non-crystalline InGaZnO₄, O atom (bonded to 2 In and 1 Zn; 3.76 Å from the defect) at an O vacancy (charge +2; the missing O was bonded to 1 In, 1 Ga and 1 Zn; nearest metals Zn at 2.3 Å, In at 2.6 Å, Ga at 2.7 Å, Zn at 3.2 Å and In at 3.4 Å) by r2SCAN meta-GGA (remark: not checked against measurements; a learned potential made the glass; without the cell's charged background, about 0.2 eV higher per unit of positive charge; with the core hole its sign may differ) => O 1s binding energy shift in the initial-state approximation, relative to the O mean in the pristine film -0.34 eV, O 1s binding energy shift in the initial-state approximation, relative to the same atom without the defect 0.18 eV